{"formula": "Ca₅PbBr₁₂", "sg": "C2/m, #12", "xc": "r2SCAN+rVV10", "m_h* (DOS) [m₀]": 3.9, "valence band effective density of states N_v at 300 K [per cm³]": 1.9e+20, "energy spacing of the two uppermost valence bands [eV]": 0.26}